Calculated properties

Within GGA-PBEsol, CdZn3S4 in Pm (-2.4% biaxial strain in the (100) plane, other dimensions held) (remark: without LO-TO splitting) is found to have a highest zone-center phonon of 363 cm-1.
Within GGA-PBEsol, Ta2Si in I4/mcm (+2% biaxial strain in the (100) plane) is found to have a density of states at the Fermi level of 0.512 states/eV per atom.
Ni5PdFeMn in P4/mmm, no. 123 was studied in GGA-PBEsol, where its formation energy equals -0.07 eV/atom.
Within GGA-PBEsol, B4 MgSe is found to have a volume of 26.1 Å³/atom.
In3PSb2 in I-4m2 was studied in PBE+D3(BJ), where its lowest optical phonon at the zone centre (negative if imaginary) equals 33.44 cm⁻¹.
Cu3Au-type Pt3Sc was studied in GGA-PBE (remark: without LO-TO splitting), where its highest zone-center phonon equals 219 cm-1.
Within GGA-PBE, NiHI in P63/mmc, no. 194 (on the lattice of VHI) (remark: doubtful) is found to have a density of states within about 0.2 eV of the Fermi level of 0.746 states/eV per atom.
Within SevenNet-0 (machine-learned potential), Ba3SrRu2O9 in P-3m1 is found to have a volume of 15.5 Å³/atom.